Simulation summary

With B2GP-PLYP-D3(BJ)//ωB97X-D3(BJ), we obtain for the electron-induced heterolytic cleavage Si(SiH3)Cl → Si(SiH3)⁺ + Cl⁻ in the gas phase (remark: not checked against measurements) a thermodynamic threshold energy at 0 K of 8.35 eV. Calculations on wurtzite AlN with B on 6.25% of the cation sites (stress-free, one quasi-random Al45B3N48 cell, lowest unconstrained path found for polarization reversal in 48 formula units) with DFT (LDA) (remark: not checked against measurements) yield a barrier height for polarization switching of 87.2 meV per formula unit. With RPBE//rev-vdW-DF2, we obtain for the reaction RuO3* → RuO2* + O* on Ru(0001) precovered with 3.9 C per nm² (1.02 nm² cell) (remark: the layer rearranges into a higher form than its reference, and a lower one may exist; the search may have missed a lower arrangement of the layer; the top lies below the separated reactants or products) a reverse barrier height, Eb,rev, from products at infinite separation on the surface of 0.74 eV. With r²SCAN+rVV10, we obtain for polar orthorhombic HfO2 (space group Pca2_1) with 6.25% of the cations replaced by Sc and 3.12% of the anions replaced by F (stress-free, one quasi-random Hf30Sc2O62F2 cell, single domain, axis 1 the long one and 3 along the polarization as counted from fluorite) a piezoelectric tensor component e33 at fixed internal coordinates of 0.59 C/m², an internal-strain part of the piezoelectric stress constant e33 of -1.89 C/m² and a clamped-ion elastic modulus C33 of 446 GPa. With HSE06 + Boltzmann transport with a constant mean free path, we obtain for alpha2-ZnAu3 (r2SCAN structure, axes c < b < a) (remark: the same calculation in r2SCAN missed its lab check) a normal Hall coefficient at 295 K (low field along a, negative for n-type conduction) of 1.09 ×10⁻¹⁰ m³/C, an ordinary Hall coefficient R0 at 295 K in a weak field parallel to b (negative for electron-like carriers) of 5.75 ×10⁻¹⁰ m³/C, a RH (ordinary, B → 0, B ∥ c, T = 295 K, negative if electron-like) of 7.45 ×10⁻¹⁰ m³/C and a directional mean of the ordinary Hall coefficient for ωcτ ≪ 1 at 295 K (RH < 0 for electrons) of 4.76 ×10⁻¹⁰ m³/C. With DFT-r2SCAN, we obtain for a random wurtzite Ga0.75Sc0.25N alloy a mean Bader partial charge of Ga of 1.65 e, a mean Bader partial charge of Sc of 1.90 e and a mean Bader partial charge of N of -1.71 e. With r²SCAN ΔSCF, we obtain for hafnium incorporated on the aluminum sublattice in alpha-Al2O3 (space group #167) (charge -1, atom: Hf with 6 O at 2.03 to 2.22 Å, part of the defect) (remark: such values missed their lab check, which had only other elements; the frozen core may make Hf's shifts 10 to 20% too large) a Hf 4f BE shift referenced to the hafnium-on-aluminum defect with charge +1 of -2.91 eV, an initial-state contribution to the Hf 4f core-level shift relative to substitutional Hf on the Al site in charge state +1 of -2.50 eV and a final-state contribution to the Hf 4f core-level shift relative to Hf on the Al site in charge state +1 of -0.41 eV. With LAK on r²SCAN geometries, we obtain for an In atom (bonded to 5 O; 3.47 Å from the defect) at an O vacancy (charge 0; the missing O was bonded to 1 In and 3 Ga; nearest metals In at 1.5 Å, Ga at 1.6 Å, Ga at 2.7 Å, Ga at 2.7 Å and Ga at 3.1 Å) in amorphous In-Ga oxide (In:Ga = 1:1) (remark: such values missed their lab check, which had only other elements; a learned potential made the glass; includes a lasting rearrangement of the glass) a ¹¹⁵In nuclear quadrupole coupling constant (C_Q) of -361 MHz.